Computed values

LAK on r2SCAN geometries run on amorphous-phase InGaZnO₄, O atom (bonded to 1 In, 1 Ga and 1 Zn; 3.55 Å from the defect) at interstitial H (charge -1; as a hydroxyl; nearest metals Zn at 2.2 Å, Ga at 2.4 Å, Ga at 2.6 Å, In at 2.7 Å and Ga at 3.1 Å) (remark: such values missed their lab check; a learned potential made the glass; the structure isn't a minimum in HSE06; metals trap two of the electrons, and in HSE06 such forms are almost never as stable as charge +1; includes a lasting rearrangement of the glass) finished: ¹⁷O quadrupolar coupling constant C_Q = 5.63 MHz